DFT results

Within GGA-PBEsol, the band of the bend of OH bonded to Al (one mode per cell) at the reacting site before the step O-H* + SiMe3(NMe2) → O-SiMe3* + HNMe2 on hydroxylated α-Al2O3(1-102) (4.1 terminal OH/nm², 4.1 bridging OH/nm²) (supercell cross-section 1.2 nm²) (remark: not checked against measurements) is found to have a surface-normal component of the infrared intensity per cell of 14 km/mol. The 24 Zn atoms in amorphous In-Ga-Zn oxide (In:Ga:Zn = 1:3:2) (defect-free, quenched sample 8) was studied in LAK on r2SCAN geometries (remark: such values missed their lab check; a learned potential made the glass), where its mean abs(C_Q) of Zn-67 over all sites equals 20.8 MHz, its magnitude of the ⁶⁷Zn quadrupole coupling constant C_Q averaged over the 19 atoms with 4 O nearest neighbors equals 18.8 MHz and its magnitude of the ⁶⁷Zn quadrupole coupling constant C_Q averaged over the 3 atoms with 5 O nearest neighbors equals 16.2 MHz.